DFT results

At the strained cells' stresses (r2SCAN+rVV10) level, 3R-ZnIn2S4 shows a longitudinal (P-wave) modulus fed into AMSET of 80 GPa.
At the strained cells' stresses (r2SCAN+rVV10) level, nadorite (PbSbO2Cl) shows a longitudinal (P-wave) modulus fed into AMSET of 101 GPa.
At the strained cells' stresses (r2SCAN) level, stannite Cu2HgSiTe4 (I-42m) (temperature: 900, bands: hse06, carriers: electrons, doping: 19) shows a longitudinal (P-wave) modulus fed into AMSET of 86 GPa.
According to strained cells' stresses (r2SCAN), BaTa8O14 (Pbam) has a longitudinal (P-wave) modulus fed into AMSET of 370 GPa.
According to strained cells' stresses (r2SCAN+rVV10), chalcostibite CuSbS2 (Pnma) (temperature: 600, carriers: electrons, doping: 19) has a longitudinal (P-wave) modulus fed into AMSET of 97 GPa.
According to strained cells' stresses (r2SCAN+U), Tl2TiO3 (Pnma) has a longitudinal (P-wave) modulus fed into AMSET of 45 GPa.
At the strained cells' stresses (r2SCAN+rVV10) level, InTe (P63/mmc) (temperature: 300, bands: hse06, carriers: electrons, doping: 19) shows a longitudinal (P-wave) modulus fed into AMSET of 40 GPa.
According to strained cells' stresses (r2SCAN+rVV10), MgZn2S3 (Cmc21) has a longitudinal (P-wave) modulus fed into AMSET of 111 GPa.
At the strained cells' stresses (r2SCAN+rVV10) level, Sr3CeS7 (Imm2) shows a longitudinal (P-wave) modulus fed into AMSET of 89 GPa.
At the strained cells' stresses (r2SCAN+rVV10) level, Ag2InGaS4 (I-4) shows a longitudinal (P-wave) modulus fed into AMSET of 87 GPa.
According to strained cells' stresses (r2SCAN+rVV10), MgHg3Te4 (P-43m) has a longitudinal (P-wave) modulus fed into AMSET of 59 GPa.
According to strained cells' stresses (r2SCAN+rVV10), TlYP2Se6 (P21) has a longitudinal (P-wave) modulus fed into AMSET of 50 GPa.
According to strained cells' stresses (r2SCAN), Na2UTeO7 (Ama2) has a longitudinal (P-wave) modulus fed into AMSET of 150 GPa.
According to strained cells' stresses (r2SCAN), WFeSi (F-43m) has a longitudinal (P-wave) modulus fed into AMSET of 435 GPa.
According to strained cells' stresses (r2SCAN+rVV10), Ba3SbBO3 (P63/mmc) (temperature: 900, bands: hse06, carriers: holes, doping: 19) has a longitudinal (P-wave) modulus fed into AMSET of 89 GPa.
At the strained cells' stresses (r2SCAN) level, CdZn4Se4S (Imm2) shows a longitudinal (P-wave) modulus fed into AMSET of 100 GPa.
At the strained cells' stresses (r2SCAN+rVV10) level, Ga4GeSb2Te (I-42m) shows a longitudinal (P-wave) modulus fed into AMSET of 99 GPa.
According to strained cells' stresses (r2SCAN+rVV10), ScInS3 (Fddd) (temperature: 600, bands: hse06, carriers: holes, doping: 19) has a longitudinal (P-wave) modulus fed into AMSET of 101 GPa.
According to strained cells' stresses (r2SCAN), Cu2ZnGeTe2S2 (Pmn21) has a longitudinal (P-wave) modulus fed into AMSET of 102 GPa.
At the strained cells' stresses (r2SCAN) level, AgCuIn10S16 (P-4m2) shows a longitudinal (P-wave) modulus fed into AMSET of 108 GPa.
At the strained cells' stresses (r2SCAN+rVV10) level, Cu2BeGeTe4 (I-4) shows a longitudinal (P-wave) modulus fed into AMSET of 101 GPa.
At the strained cells' stresses (r2SCAN+rVV10) level, Cs3NaS2 (Ibam) shows a longitudinal (P-wave) modulus fed into AMSET of 28 GPa.
According to strained cells' stresses (r2SCAN), Y2O2(O2) (C2/m) has a longitudinal (P-wave) modulus fed into AMSET of 214 GPa.
According to strained cells' stresses (r2SCAN+rVV10), BaMg2P2 (P-3m1) has a longitudinal (P-wave) modulus fed into AMSET of 112 GPa.
According to strained cells' stresses (r2SCAN+rVV10), InTeS (P21) (temperature: 900, bands: hse06, carriers: electrons, doping: 19) has a longitudinal (P-wave) modulus fed into AMSET of 25 GPa.
At the strained cells' stresses (r2SCAN+rVV10) level, NaBeSb (P63/mmc) (temperature: 900, bands: hse06, carriers: holes, doping: 19) shows a longitudinal (P-wave) modulus fed into AMSET of 76 GPa.
According to strained cells' stresses (r2SCAN+rVV10), Mg3Sb2 (P-3m1) (temperature: 900, bands: hse06, carriers: holes, doping: 19) has a longitudinal (P-wave) modulus fed into AMSET of 75 GPa.
According to strained cells' stresses (r2SCAN), Y4Al4O11 (P1) has a longitudinal (P-wave) modulus fed into AMSET of 338 GPa.
At the strained cells' stresses (r2SCAN) level, In2Ga3As3S3 (P31m) (temperature: 900, bands: hse06, carriers: electrons, doping: 19) shows a longitudinal (P-wave) modulus fed into AMSET of 80 GPa.
At the strained cells' stresses (r2SCAN+rVV10) level, Sc2TeS2 (Immm) shows a longitudinal (P-wave) modulus fed into AMSET of 103 GPa.
At the strained cells' stresses (r2SCAN) level, Mg2SnSiAs4 (I-4) shows a longitudinal (P-wave) modulus fed into AMSET of 97 GPa.
At the strained cells' stresses (r2SCAN) level, orthorhombic ZnSiN2 (Pna21) shows a longitudinal (P-wave) modulus fed into AMSET of 383 GPa.